Simulation summary

Task: estimate the r²SCAN, from the optical spectrum result for Al₅Be₂₀Ni₂Mn₃ (C2) (wavelength: 633, thickness: 10).
Answer: plasma energy of the free electrons 1.41 eV